{"compound": "strontium cobalt nitride Sr3CoN3", "space_group": "P6_3/m, No. 176", "method": "r2SCAN+U", "remark": "without LO-TO splitting", "ω_max(Γ) [cm⁻¹]": 605}